Simulation summary

When a carbon atom occupying a phosphorus lattice site in BeGePAs [Cc] (1 out of 8) is calculated with r2SCAN, the calculated widest gap near the Fermi level is 0.904 eV and the calculated gap between filled and empty levels is 0.000 eV. We ran BEEF-vdW on a neutral gallium monovacancy (12-fold site) in ZrMnGa₅ [P4/mmm] (relative to the pure elements, supercell of 28 atoms) (remark: doubtful: it includes the strain energy of another functional's geometry) and found that its formation energy is 0.61 eV. When a molybdenum atom occupying a titanium lattice site (13-fold site) in ZrTi₄Ir [C2/m] (1 out of 24) is calculated with r2SCAN, the lattice constant a is 9.814 Å, the lattice constant b is 4.511 Å, the lattice constant c is 5.566 Å, the mean distance from the doped site to its 13 nearest neighbours is 2.950 Å and the change in volume per atom is -0.502 %. We ran r2SCAN-L on a neutral copper monovacancy in LaCuAuGe₂ [I4̄m2] (relative to the pure elements, supercell of 25 atoms) (remark: doubtful: it includes the strain energy of another functional's geometry) and found that its formation energy is 0.42 eV.